DFT results

## CuAl2-type Ta₂Ni, +3% (001) biaxial strain
AM05 results
softest optical mode frequency at q = 0 (negative if unstable): 68.82 1/cm

## In4P3Sb in P-43m
GFN1-xTB (tight binding) results
softest optical mode frequency at q = 0 (negative if unstable): 23.14 1/cm

## CaCdVO₄ in Cm, no. 8
DFT-PBEsol results
softest optical mode frequency at q = 0 (negative if unstable): -93.63 1/cm

## SrAgBi in P6₃/mmc, no. 194
MACE-MPA-0+D3(BJ) (machine-learned potential) results
softest optical mode frequency at q = 0 (negative if unstable): -36.24 1/cm